Calculated properties

We ran G₀W₀@HSE06 on rutile platinum(IV) oxide (No. 136) (start: HSE06) and found that its min. Eg^dir (G0W0, HSE06 start) is 0.96 eV and its smallest vertical gap relative to the band gap Eg, both from HSE06-based G₀W₀ is 0.00 eV.
When orthorhombic perovskite SZO (No. 62) (start: HSE06) is calculated with G₀W₀@HSE06, the min. Eg^dir (G0W0, HSE06 start) is 6.36 eV and the smallest vertical gap relative to the band gap Eg, both from HSE06-based G₀W₀ is 0.05 eV.